| Formula | Space group | System | Functional | Result |
|---|---|---|---|---|
| CPtSiSn | No. 156 | (0001) plane strained biaxially by -0.75% | rev-vdW-DF2 | εzz (z normal to the (0001) plane) 0.392 % |
| Ga2Hg2Mn | No. 69 | at the lattice parameters of MnHg2Sn2 | PBEsol | D(E) averaged from about 0.2 eV below to about 0.2 eV above EF 0.462 states/eV per atom; spin polarisation in the vicinity of the Fermi level -55.44 %; maximum site-projected spin moment 1.781 Bohr magnetons |
| vacancy-ordered double perovskite cesium chloroplatinate | - | (001) plane strained biaxially by -0.75% | PBEsol | electron effective mass m* 0.81 m₀ |
| ordered AlP0.5As0.5 | No. 156 | - | PBEsol | density 3.065 g/cm3; mean nearest-neighbour distance 2.395 Å; lattice constant a 3.934 Å; c-axis lattice parameter 6.464 Å; mean Al-site bond distance (CN = 4) 2.414 Å |
| CaHf2O6Pb | No. 121 | - | SCAN | electron effective mass m* 0.45 m₀ |
| B3In2P5 | No. 42 | at a pressure of 0.5 GPa | LDA | D(E) averaged from about 0.2 eV below to about 0.2 eV above EF 0.085 states/eV per atom |
| In2AlN3 | I-4m2 | - | PET-MAD-S 1.6 (machine-learned potential) | volume 13.7 Å3/atom |
| CuO (copper(II) oxide) | No. 136 | - | LDA | D(E) averaged from about 0.2 eV below to about 0.2 eV above EF 0.998 states/eV per atom |